Computed values

antipolar orthorhombic (Pbca) ZrO2 with Ce on 6.25% of the cation sites (clamped to the polar phase's (111) plane at +2% biaxial strain, in its own lowest orientation, one quasi-random Zr30Ce2O64 cell) was studied in r2SCAN+rVV10 (remark: not checked against measurements), where its shortest edge of the pseudocubic cell equals 5.117 Å, its middle edge of the pseudocubic cell equals 5.145 Å and its longest edge of the pseudocubic cell equals 5.319 Å. An O atom (bonded to 1 In, 1 Ga and 1 Zn; 3.31 Å from the defect) at an O vacancy (charge 0; the missing O was bonded to 3 In and 1 Ga; nearest metals Ga at 1.7 Å, In at 2.2 Å, In at 2.5 Å, In at 2.6 Å and Zn at 3.1 Å) in non-crystalline In–Ga–Zn oxide with [In]:[Ga]:[Zn] = 1:3:2 was studied in r2SCAN meta-GGA (remark: such values missed their lab check; a learned potential made the glass), where its quadrupole coupling C_Q of ¹⁷O equals 5.71 MHz and its field-gradient asymmetry η equals 0.46. the gas-phase reaction InH2(OH) → InH(OH) + H was studied in a collision-limit estimate on ωB97M-V//PBE0-D3(BJ) (remark: not checked against measurements), where its log10 of an upper bound on the high-pressure rate constant in s⁻¹ (200 °C) equals -15.9, its log10 of an upper bound on the high-pressure rate constant in s⁻¹ (300 °C) equals -10.2 and its log10 of an upper bound on the high-pressure rate constant in s⁻¹ (400 °C) equals -6.2. Within rev-vdW-DF2, the reaction RhCp(CO)2(g) + AlI3(g) + 1/2 H2(g) → RhAl(s) + CpH(g) + 2 CO(g) + 3/2 I2(g) (remark: this method missed its lab check, putting depositions too far uphill) is found to have an electronic reaction energy of 1.95 eV, a reaction free energy with each gas at 1 bar (200 °C) of 0.67 eV, a reaction free energy with each gas at 1 bar (300 °C) of 0.42 eV and a reaction free energy with each gas at 1 bar (400 °C) of 0.17 eV. Within r2SCAN meta-GGA, a Zn atom (bonded to 4 O; 3.26 Å from the defect) at interstitial H (charge -1; as H on metal; nearest metals Ga at 1.6 Å, Ga at 2.1 Å, Zn at 3.3 Å, In at 3.3 Å and Ga at 3.3 Å) in amorphous InGaZnO4 (remark: such values missed their lab check; a learned potential made the glass; usually not the lowest form at this charge) is found to have a quadrupole coupling C_Q of ⁶⁷Zn of -18.7 MHz and a field-gradient asymmetry η of 0.61. Within ωB97M-V/SMD//B3LYP-D4, HF-mediated Si–O cleavage of SiF3-OGe(OH)3 in water (cluster model for the oxide of SiGe) (microsolvated by 3 extra waters, 1 mol/L etchant, associative route) (remark: this method missed its lab check) is found to have an electronic energy of the reactant complex relative to the separated reactants of -43.1 kJ/mol, an electronic energy of the first transition state relative to the separated reactants (Si-F forms) of -35.4 kJ/mol, an electronic energy of the first intermediate relative to the separated reactants (adduct) of -78.6 kJ/mol, an electronic energy of the second transition state relative to the separated reactants (Si-O forms and H transfer) of -53.9 kJ/mol, an electronic energy of the second intermediate relative to the separated reactants (adduct) of -70.9 kJ/mol and an electronic energy of the third transition state relative to the separated reactants (H transfer) of -70.4 kJ/mol. The N_i defect in hexagonal Ru (P63/mmc) (ground-state configuration, N adjacent to 6 Ru) was studied in r2SCAN meta-GGA (remark: rough, from a coarse k-mesh), where its relaxation volume equals 8.1 Å³. S on Ge's site in free-standing monolayer GeS (puckered) was studied in HSE06 hybrid DFT (remark: the same atoms are lower as another defect; not checked against measurements), where its formation energy when neutral (from α-S and diamond-structure Ge) equals 1.51 eV, its formation energy when neutral (Ge-rich) equals 1.95 eV and its formation energy when neutral (S-rich) equals 1.07 eV. Decohesion at a (100) layer of tin atoms substituting for copper in cubic Cu (Fm-3m) (1 Sn per 4 primitive in-plane unit cells (planar density 3.92 × 10¹⁴ cm⁻²), electrically neutral cell, fracture plane between layers initially 1.79 Å apart) was studied in r2SCAN meta-GGA (remark: not checked against measurements), where its change in the rigid work of separation per Sn atom (from the pure crystal's) equals -1.13 eV, its peak traction (in rigid separation) equals 19.2 GPa and its relative change in the peak traction (from the pure crystal's) equals -18.5 %. scission of SiI4* into SiI3* and I* on the (100) face of the δ phase of Ni2Si terminated by Ni (axes b < a < c) was studied in optB88-vdW//rev-vdW-DF2 (remark: not checked against measurements), where its reaction energy (each species adsorbed separately) equals -1.99 eV. The γ-line for a rigid shift of 1/2[1-10] on the (111) plane of cubic InP (F-43m) (shuffle-set slip, in-plane biaxial strain of −2% (negative = compressive)) was studied in r2SCAN meta-GGA, where its slip vector length equals 4.093 Å. Within HSE06 on r2SCAN+rVV10 geometries, ZrO2 (polar orthorhombic Pca2₁) doped with Mn on 6.25% of the cation sublattice and charge-balanced by vacancies on 3.12% of O sites (stress-free, one SQS (Zr30Mn2O62), homogeneous switching, polar layers become spacers and spacers become polar) is found to have a calculated band gap (at the transition state) of 3.8 eV. Within rev-vdW-DF2, the formation of cyclo[C(CHCH3)CHCHCHCH]* and H* from adsorbed C5H4Et on Rh(111) (remark: this method missed its lab check) is found to have an activation barrier from the adsorbed reactant of 0.34 eV. Within r2SCAN+rVV10, MoCl5 adsorbed on a full inhibitor layer of aniline (bound by aniline → C6H6N* + ½ H2; 2.0 per nm²), less one molecule per cell, on clean cobalt (0001) surface (in-plane cell area 1.47 nm²) is found to have a shortest distance from the molecule's Cl to the surface's Co of 2.32 Å, a shortest distance from the molecule's Mo to the surface's Co of 2.62 Å, a height of the precursor's Mo above the undisturbed layer's top heavy atom of 0.0 Å and a net Bader charge of the adsorbed molecule of -1.60 e. Within HSE06 hybrid DFT, the B_Si defect in quartz (SiO2) (P3221) (charge +1, spin 1, about C2 symmetry, nucleus: Si with 4 O at 1.60 to 1.66 Å, 3.55 Å from the atom with the most spin, mean of 2 alike) (remark: a lower, rearranged state exists; HSE06, which gave the structure, may spread the hole too far; the isotropic part lacks core polarization) is found to have a principal ²⁹Si hyperfine value (smallest in size) of 0.28 MHz, a principal ²⁹Si hyperfine value (middle in size) of 2.39 MHz and a principal ²⁹Si hyperfine value (largest in size) of 2.69 MHz. the gas-phase dissociation Sn(NMe2)2 → Sn(NMe2) + NMe2 was studied in B2GP-PLYP-D3(BJ)//ωB97X-D3(BJ) (remark: not checked against measurements), where its bond dissociation energy at 0 K equals 2.57 eV. The Al_i defect in alpha-Al2O3 (charge -2, spin 1/2, about C3 symmetry, nucleus: Al with 3 O at 1.80 Å and 1 Al at 2.25 Å, part of the defect, 2.42 Å from the atom with the most spin) was studied in DD-PBE0 on HSE06 geometries (remark: the state is in doubt; the isotropic part lacks core polarization), where its isotropic ²⁷Al hyperfine coupling a equals 428 MHz and its axial ²⁷Al hyperfine coupling b (A∥ = a + 2b) equals 43.4 MHz. Within HSE06-D3//r2SCAN+rVV10, adsorbed OH on a fluorinated monoclinic HfO2 (-111) surface carrying 18.3 F atoms per nm² (associative (non-dissociative) adsorption at 0.76 nm⁻²) (remark: not checked against measurements; the surface is metastable, as it has a lower form; a bond of the surface opens) is found to have an adsorption energy (negative if bound) of -0.70 eV. Within r2SCAN meta-GGA, Cl on the Si site at the coincidence interface between tetragonal WSi2(110) and Ti-terminated TiN(111) (substitution at the most compressed Si site, coverage one solute per 0.71 nm², 4 and 9 surface cells matched, relative rotation 0.2°, TiN strained 1.2% and 0.4%) (remark: not checked against measurements; an idealized interface, with no sites tried inside the TiN) is found to have a segregation energy from a substitutional site in bulk WSi2 (negative if bound) of -1.57 eV. the reaction Co(acac)* + H* → Co* + Hacac* on Al/Co-terminated CoAl(110) (Hacac: acetylacetone (enol), acac: acetylacetonate) was studied in optB88-vdW//rev-vdW-DF2 (remark: this method puts whole depositions too far uphill; the program warned about an electronic state), where its reaction energy (each species adsorbed separately) equals 1.07 eV. Within DD-r2SCAN + one-dimensional multiphonon theory with HSE06 coupling, the N_Ga defect in wurtzite GaN (N↑ − N↓ equivalent to 0 μB at q = +2 and 1 μB at q = +1, higher-lying local minimum at q = +1) (remark: a lower electronic state was found; depends on where the coupling is taken; such values missed their lab check badly, and real capture can be far faster) is found to have a direct multiphonon capture cross-section at 300 K (hole capture at charge +1) of 9.9e-17 cm². the gas-phase dissociative ionization e⁻ + AlMe(NEt2) → Al(NEt2) + CH3⁺ + 2 e⁻ was studied in r2SCAN-D4//ωB97X-D3(BJ) (remark: not checked against measurements), where its thermochemical threshold energy at 0 K equals 11.91 eV. Within a collision-limit estimate on r2SCAN-D4//PBE0-D3(BJ), the gas-phase reaction SbMe2(iBu) → SbMe2 + iBu (remark: not checked against measurements) is found to have a log10 of an upper bound on the high-pressure rate constant in s⁻¹ (200 °C) of -3.9, a log10 of an upper bound on the high-pressure rate constant in s⁻¹ (300 °C) of 0.2 and a log10 of an upper bound on the high-pressure rate constant in s⁻¹ (400 °C) of 3.2. Within r2SCAN meta-GGA, rhombohedral LiNbO3 (R3c) (structure type: LiNbO3) is found to have a Bader charge of O (on the site beside 2 Nb and 2 Li) of -1.25 e, a Bader charge of Li (on the site beside 6 O) of 0.91 e and a Bader charge of Nb (on the site beside 6 O) of 2.85 e.